{"compound": "wurtzite GaN", "space_group": "P63mc", "system": "Al on Ga's site next to interstitial N, charge 0, C1 symmetry, local vibrational mode: the 3rd highest of 6, in a phonon gap", "method": "DFT (r2SCAN)", "fractional contribution to the kinetic energy of the mode from one nitrogen atom located 1.37 Å from the defect nitrogen": 0.29, "proportion of the vibrational mode's kinetic energy localised on the aluminum of the defect": 0.25, "proportion of the vibrational mode's kinetic energy localised on the nitrogen of the defect": 0.18, "squared amplitude of the normalized mass-weighted eigenvector on a Ga atom 1.86 Å from the defect N": 0.10, "kinetic energy distribution (KED) fraction for one gallium atom in the vicinity of the defect": 0.02, "fractional contribution to the kinetic energy of the mode from one nitrogen atom located 1.90 Å from the defect aluminum": 0.02}
{"compound": "o-HfO2", "space_group": "Pca21", "system": "In_Hf, charge 0, spin 1/2, about C1 symmetry, nucleus: O with 2 Hf at 2.04 to 2.14 Å, 1 O at 2.32 Å and 1 In at 2.47 Å, with the most spin", "method": "DD-PBE0 on HSE06 geometries", "remark": "a lower, rearranged state exists; the electron may be partly the host's own", "Fermi contact hyperfine coupling a_iso of ¹⁷O [MHz]": -39.5, "A_dip(¹⁷O) (A∥ = A_iso + 2A_dip) [MHz]": -83.4, "¹⁷O C_Q [MHz]": -9.34, "Voronoi spin population of the atom [electrons]": 0.525}
{"compound": "the aqueous equilibrium [Ce(H2O)8]³⁺ + C9H6NO⁻ ⇌ [Ce(C9H6NO)(H2O)6]²⁺ + 2 H2O", "system": "ligand, in any protonation state: 8-hydroxyquinolinate", "method": "r2SCAN-D4/SMD//B3LYP-D4 with no outer waters", "remark": "the same calculation in ωB97M-V/SMD missed its lab check; the method's mean absolute error on like measurements is 10.1 log units; Ce's f orbital was held fixed, which can move it by several kJ/mol", "log10 of the complex formation constant at 25 °C": 13.6}
{"compound": "As2Se3 in non-crystalline form", "system": "one CO2 molecule, at one cell's bottleneck, in a ring of 9 As and 8 Se atoms, centred 2.72 Å from the nearest atom of the undisturbed glass, closest contact O to As 2.80 Å", "method": "r2SCAN+rVV10", "remark": "a learned potential made the glass; a lower path may be missing", "hop distance over the barrier [Å]": 7.1, "max net atomic shift over the hop (glass atoms only) [Å]": 1.3, "migration energy E_m for that individual jump from its shallower side, computed with coarser settings [eV]": 0.07, "migration energy E_m for that individual jump from its deeper side, computed with coarser settings [eV]": 1.23}
{"compound": "initially bare 4H-SiC(11-20) after adsorption of 1.9 F per nm²", "system": "removal of one surface atom as SiF(g), 1.07 nm² slab cell", "method": "r2SCAN+rVV10", "remark": "not checked against measurements; an upper bound", "energy required for removal at the least strongly held site found, any ligands being taken from the surface [eV]": 6.27}
{"compound": "α-cristobalite SiO2(101) surface with 4.9 single silanol groups/nm²", "system": "reaction Si-O-H* + SiMe3(NMe2) → Si-O-SiMe3* + HNMe2 (next cycle's ligand exchange; following O-H* + SiCl4 → O-SiCl3* + HCl and then O-SiCl3* + H2O → O-SiCl2(OH)* + HCl and then O-SiCl2(OH)* + H2O → O-SiCl(OH)2* + HCl and then O-SiCl(OH)2* + H2O → O-Si(OH)3* + HCl; the grafted Si is bonded to one O of the surface), A_cell = 1.63 nm²", "method": "HSE06-D3(BJ)//r2SCAN+rVV10 with a ωB97M-V cluster correction", "remark": "r2SCAN+rVV10 missed its lab check on barriers; a barrierless path may exist", "E_act (adsorbed reactants → TS) [eV]": 0.75, "TS energy relative to isolated reactants [eV]": -0.24, "backward activation energy from the adsorbed product complex [eV]": 1.11}
{"compound": "unsupported 6-cation-layer (101) slab cleaved from ferroelectric o-ZrO2 (Pca21)", "system": "polar axis [001], coverage of 3 H2O per 37 Å² on each face, with 1 H⁺ per 37 Å² shifted from the positive face to the negative face", "method": "PBEsol on r2SCAN+rVV10 geometries", "remark": "not checked against measurements; sensitive to the arrangement of H", "vacuum-level shift on going from the negatively to the positively polarised face [eV]": -0.34}
{"compound": "TiSi2", "space_group": "Fddd", "system": "additional atom of magnesium, on a Si site, having kicked out the Si atom", "method": "DFT (r2SCAN)", "local magnetic moment on Mg [μB]": 0, "relaxation volume [Å^3]": 25.9, "minimum Mg-Si distance [Å]": 2.54, "minimum Mg-Ti distance [Å]": 2.58}
{"compound": "HfC", "space_group": "Fm-3m", "system": "Au impurity, chemical potentials bounded by the elemental phases or spontaneous vacancy formation, competing compounds not considered", "method": "DFT (r2SCAN)", "remark": "this method missed its lab check", "equilibrium activation energy Q for diffusion via C vacancies in the Hf-rich limit, measured from its lowest-energy site [eV]": 3.90, "activation energy for C-vacancy-mediated diffusion at equilibrium under C-rich conditions, referenced to the most stable site [eV]": 5.35}
{"compound": "diffusion of the pair of substitutional Ta and a vacancy on Si sites along the (112)[1-10] symmetric tilt grain boundary in C11b WSi2", "method": "DFT (r2SCAN)", "remark": "not checked against measurements; may depend on the cell's width", "migration barrier along [1-10] [eV]": 3.34, "lowest activation energy for migration along the boundary minus that in the bulk [eV]": 1.92, "migration barrier in the easiest direction minus the bulk's, plus the segregation energy [eV]": -0.91}
{"compound": "Si", "system": "Te_Si-Pt_Si complex, spin-polarized, total moment 1 μB at charge state +1 and 0 μB at charge state 0", "method": "HISS", "remark": "the spin is unsure", "total mass-weighted distortion ΔQ (+1/0) [amu^½ Å]": 2.88, "peak atomic displacement for the +1/0 charge-state pair [Å]": 0.14}
{"compound": "fluorinated wurtzite-phase ZnO(10-10) carrying 11.9 F/nm²", "system": "surface Zn atom (bonded to 2 O and F, and to 2 Cl of the adsorbate; 1.5 Å below the adsorbate-free surface's top heavy atom) beside reacted ZrCl4 (split into Cl3F2Zr (with F2 from the slab, on O and Zn) and Cl (on Zn)), 0.75 nm⁻² coverage", "method": "r2SCAN ΔSCF on r2SCAN+rVV10 geometries", "remark": "its lab check passed, but had no case like this; the surface is metastable, as it has a lower form; other products may be lower", "ΔBE(Zn 2p3/2) vs. the substrate peak [eV]": 1.00, "initial-state Zn 2p3/2 chemical shift referenced to the substrate signal [eV]": 0.69, "Zn 2p3/2 final-state shift vs. the substrate line [eV]": 0.31}
{"compound": "cyclo[CH(SiI2)CHCHCHCH](a) → Cp(a) + SiI2(a) step on a CoSi2(110) slab with mixed Co–Si termination", "method": "optB88-vdW//rev-vdW-DF2", "remark": "not checked against measurements; an adsorbate has partly split", "reaction energy relative to isolated adsorbed species, without coadsorbate interactions [eV]": 0.09}
{"compound": "amorphous ternary oxide containing gallium and zinc in a mole ratio of 1 to 5", "system": "Zn atom (bonded to 5 O; 3.38 Å from the defect) at an O vacancy with one H 2.3 Å away (charge -1; as H on metal; the missing O was bonded to 1 Ga and 3 Zn; the metals nearest to the vacant site are Zn at 1.3 Å, Ga at 1.5 Å, Zn at 2.0 Å, Zn at 2.4 Å and Zn at 3.5 Å)", "method": "DFT (r2SCAN)", "remark": "not checked against measurements; a learned potential made the glass; metals trap two of the electrons, and in HSE06 such forms are almost never as stable as charge +1; without the cell's charged background, about 0.2 eV higher per unit of positive charge; with the core hole its sign may differ", "initial-state zinc 1s core-electron binding energy minus its mean value in the film without defects [eV]": 0.09, "initial-state zinc 1s core-electron binding energy minus that of the same atom without the defect [eV]": 0.15}
{"compound": "amorphous ternary oxide containing gallium and zinc in a mole ratio of 1 to 2", "system": "Ga atom (bonded to 4 O; 3.79 Å from the defect) at an O vacancy (charge +2; the missing O was bonded to 1 Ga and 2 Zn; nearest metals Zn at 1.7 Å, Ga at 2.6 Å, Zn at 3.1 Å, Zn at 3.2 Å and Ga at 3.3 Å)", "method": "DFT (r2SCAN)", "remark": "not checked against measurements; a learned potential made the glass; without the cell's charged background, about 0.2 eV higher per unit of positive charge; with the core hole its sign may differ", "initial-state gallium 1s core-electron binding energy minus its mean value in the film without defects [eV]": 0.23, "initial-state gallium 1s core-electron binding energy minus that of the same atom without the defect [eV]": 0.24}
{"compound": "AlN", "system": "Vac_N-Ge_Al complex, charge -1, spin 1/2, about Cs symmetry, nucleus: N with 4 Al at 1.89 to 1.98 Å, 1.98 Å from the atom with the most spin, mean of 2 alike", "method": "hybrid DFT (HSE06)", "remark": "this charge is never the stable one", "smallest-magnitude principal value of the ¹⁴N hyperfine tensor [MHz]": 16.6, "¹⁴N A-tensor eigenvalue of intermediate magnitude [MHz]": 16.8, "largest-magnitude principal value of the ¹⁴N hyperfine tensor [MHz]": 20.6, "core spin-polarisation contribution to the ¹⁴N Fermi contact term [MHz]": -0.86}
{"compound": "hydroxyl-terminated α-Al2O3(0001) (15.3 μ-OH/nm²)", "system": "band of the symmetric Mo-O stretch of O bonded to two Al and Mo (mixed with the skeletal bend at Al bonded to six O; bend of OH bonded to two Al; one mode per cell) at the reacting site before the step O-H* + (O)2MoF4* → (O)3MoF3* + HF (earlier: MoF6 binds at O-H and loses F as HF, then the grafted group loses F as HF to another O-H), 1.4 nm² per periodic cell", "method": "DFT (PBEsol)", "remark": "not checked against measurements", "infrared intensity per cell for polarization perpendicular to the surface [km/mol]": 88}
{"compound": "amorphous ternary oxide containing gallium and zinc in a mole ratio of 1 to 1", "system": "O atom (bonded to 2 Ga and 1 Zn; 2.85 Å from the defect) at an O vacancy holding one H (charge -1; as H on metal; the missing O was bonded to 2 Ga and 1 Zn; nearest metals Ga at 1.9 Å, Zn at 2.1 Å, Ga at 2.6 Å, Zn at 3.0 Å and Zn at 3.1 Å)", "method": "DFT (r2SCAN)", "remark": "such values missed their lab check; a learned potential made the glass; metals trap two of the electrons", "¹⁷O NMR quadrupolar coupling parameter C_Q [MHz]": 4.48, "η_Q": 0.25}
{"compound": "MoP", "space_group": "P-6m2", "system": "C_i, lowest-energy site, C coordinated by 3 Mo and 6 P", "method": "DFT (r2SCAN)", "C vibrational energy ħω (lowest of three modes, frozen host lattice) [meV]": 47, "energy quantum of the second-highest of the three localised carbon vibrations with the host held fixed [meV]": 71, "ħω_max of the three C modes (fixed host) [meV]": 71}
{"compound": "OH-terminated bixbyite In2O3(111) with a bridging OH density of 3.4 nm⁻²", "system": "C atom (in C2H6GaO; bonded to 2 H, C and Ga) of the adsorbed product of the step O-GaEt2* + H2O → O-GaEt(OH)* + C2H6 (earlier: GaEt3 binds at O-H and loses Et as C2H6), 0.56 nm⁻² coverage", "method": "r2SCAN on r2SCAN+rVV10 geometries", "remark": "the product may have lower forms", "Q_Bader of C (ground state) [e]": -0.38, "net Bader charge of the core-ionized carbon atom, core-hole charge included [e]": -1.17, "increase in the adsorbate's Bader electron population with the core hole (an overestimate of the charge transfer)": 0.17}
{"compound": "a-InGaZnO (In:Ga:Zn = 3:2:1)", "system": "O atom (bonded to 2 In and 1 Ga; 3.17 Å from the defect) at an O vacancy (charge +2; the missing O was bonded to 3 In and 1 Ga; nearest metals In at 2.3 Å, In at 2.4 Å, Ga at 2.4 Å, In at 2.5 Å and Ga at 3.7 Å)", "method": "HSE06 on r2SCAN geometries", "remark": "such values missed their lab check; a learned potential made the glass", "¹⁷O NMR quadrupolar coupling parameter C_Q [MHz]": 5.44}
{"compound": "amorphous Si3N4 with 4.3 NH2 and 4.3 NH per nm²", "system": "etch step (*N)3Si(NH2) + HCl(g) → (*N)2SiCl(NH2) + *NH (HCl breaking the Si-N back bond), at one SiN₄ unit with initial-state Si–N distances of 1.73, 1.73, 1.79 and 1.79 Å, lateral cell area 1.16 nm²", "method": "r2SCAN+rVV10", "remark": "not checked against measurements; a proton is already shared or passed in the adsorbed state; one patch of a glass that a learned potential made; one site of one small amorphous model; the surface is metastable, as it has a lower form", "adsorption energy of the unreacted molecule (negative = exothermic) [eV]": -1.34}
{"compound": "amorphous ternary oxide containing indium and zinc in a mole ratio of 1 to 3", "system": "O atom (bonded to 4 Zn; 2.41 Å from the defect) at interstitial H (charge +1; as a hydroxyl; nearest metals Zn at 2.4 Å, Zn at 2.4 Å, Zn at 2.6 Å, Zn at 2.6 Å and In at 2.6 Å)", "method": "DFT (r2SCAN)", "remark": "not checked against measurements; a learned potential made the glass; without the cell's charged background, about 0.2 eV higher per unit of positive charge; with the core hole its sign may differ", "initial-state oxygen 1s core-electron binding energy minus its mean value in the film without defects [eV]": -0.09, "initial-state oxygen 1s core-electron binding energy minus that of the same atom without the defect [eV]": -0.05}
{"compound": "alpha-SnO", "system": "Vac_O-N_O complex, charge +1, C1 symmetry, local vibrational mode: the only one", "method": "DFT (r2SCAN)", "remark": "its lab check passed, but had no case like this", "harmonic wavenumber [cm⁻¹]": 594, "harmonic vibrational frequency with the defect's ¹⁴N replaced by ¹⁵N [cm⁻¹]": 580}
{"compound": "cleavage of the Sn–O bond by H2O2 (O–O bond retained) in water for the Sn(OH)-OSnOH cluster model of SnO", "system": "3 additional explicit water molecules, 1 M etchant, pathway in which the metal first binds the incoming group", "method": "ωB97M-V/SMD//B3LYP-D4", "remark": "this method missed its lab check; the metal has fewer neighbors than in many solids, so may react far more easily than its film; the metal may hold too few waters; ωB97M-V's barriers on metals are below measured ones; forms with a further bridge, which can be much lower, were left out", "gas-phase electronic contribution to the activation free energy at 25 °C [kJ/mol]": 29.4, "contribution of implicit solvation to the free energy of activation at 25 °C [kJ/mol]": 11.1, "zero-point vibrational energy (ZPVE) contribution to the Gibbs energy of activation at 25 °C [kJ/mol]": -6.2, "thermal correction to ΔH‡ at 25 °C (ZPE not included) [kJ/mol]": -3.8, "ΔG‡ − ΔH‡ at 25 °C (entropic term, −TΔS‡) [kJ/mol]": 7.6}
{"compound": "polar orthorhombic (Pca21) ZrO2 with La on 6.25% of the cation sites and compensating vacancies on 1.56% of the O sites", "system": "biaxially strained (-1%) (111) film, single Zr30La2O63 SQS, coherent polarization reversal by exchange of the polar and nonpolar spacer layers", "method": "r2SCAN+rVV10", "volume per cation site at the transition state [Å^3]": 34.29, "calculated bandgap (at the transition state) [eV]": 3.99}
{"compound": "a-InGaZnO (In:Ga:Zn = 1:2:1)", "system": "In atom (bonded to 5 O; 3.23 Å from the defect) at an O vacancy with one H 3.3 Å away (charge -1; as H on metal; the missing O was bonded to 2 Ga and 1 Zn; the metals nearest to the vacant site are In at 1.5 Å, Ga at 1.8 Å, Zn at 2.1 Å, In at 3.2 Å and Ga at 3.3 Å)", "method": "LAK on r2SCAN geometries", "remark": "such values missed their lab check, which had only other elements; a learned potential made the glass; metals trap two of the electrons, and in HSE06 such forms are almost never as stable as charge +1", "nuclear quadrupole interaction constant C_Q(¹¹⁵In) [MHz]": 236}
{"compound": "abstraction GaF3(g) + SiCl3(g) → GaF2(g) + SiCl3F(g)", "method": "transition-state theory with Eckart tunneling on PBE0-D3(BJ)//ωB97X-D3(BJ)", "remark": "overstated, as the saddle lies below the reactants", "log10 of the high-pressure-limit rate constant (cm³ molecule⁻¹ s⁻¹) at 100 °C": -10.8, "log10 of the high-pressure-limit rate constant (cm³ molecule⁻¹ s⁻¹) at 200 °C": -11.6, "log10 of the high-pressure-limit rate constant (cm³ molecule⁻¹ s⁻¹) at 300 °C": -12.1, "log10 of the high-pressure-limit rate constant (cm³ molecule⁻¹ s⁻¹) at 400 °C": -12.4}
{"compound": "second transition structure along the aqueous pathway for H3O⁺-assisted In–N scission by HF in InN modeled as an InCl2(H2O)-NHIn(OH)2(H2O) cluster", "system": "3 further explicit waters, etchant at 1 mol/L, its parts already together, a path on which the metal first binds the new group; at this point: In-N breaks and H transfer", "method": "B3LYP-D4/C-PCM", "In–N distance to the leaving group [Å]": 2.967, "magnitude of the imaginary frequency ν‡ [cm⁻¹]": 143}
{"compound": "a-InGaZnO (In:Ga:Zn = 2:2:1)", "system": "O atom (bonded to 1 In, 1 Ga and 1 Zn; to 1 In and 2 Ga without the defect; 3.69 Å from the defect) at interstitial H (charge +1; as a hydroxyl; nearest metals In at 2.7 Å, Zn at 2.9 Å, In at 3.0 Å, Zn at 3.0 Å and In at 3.0 Å)", "method": "HSE06 on r2SCAN geometries", "remark": "such values missed their lab check; a learned potential made the glass; includes a lasting rearrangement of the glass", "¹⁷O NMR quadrupolar coupling parameter C_Q [MHz]": 5.06}
{"compound": "amorphous In-Ga oxide (In:Ga = 3:1)", "system": "In atom (bonded to 5 O; 2.79 Å from the defect) at an O vacancy (charge 0; the missing O was bonded to 3 In; nearest metals In at 1.6 Å, In at 2.2 Å, In at 2.6 Å, In at 2.8 Å and Ga at 3.0 Å)", "method": "HSE06 on r2SCAN geometries", "remark": "such values missed their lab check, which had only other elements; a learned potential made the glass", "nuclear quadrupole interaction constant C_Q(¹¹⁵In) [MHz]": 208}
{"compound": "a-InGaZnO (In:Ga:Zn = 2:1:3)", "system": "Zn atom (bonded to 4 O; to 3 O without the defect; 3.27 Å from the defect) at interstitial H (charge -1; as a hydroxyl; nearest metals Zn at 2.2 Å, In at 2.4 Å, In at 2.6 Å, Zn at 2.7 Å and Zn at 2.8 Å)", "method": "HSE06 on r2SCAN geometries", "remark": "such values missed their lab check; a learned potential made the glass; it may ionize in a larger cell; metals trap two of the electrons, and in HSE06 such forms are almost never as stable as charge +1", "zinc-67 quadrupolar coupling C_Q [MHz]": 30.4}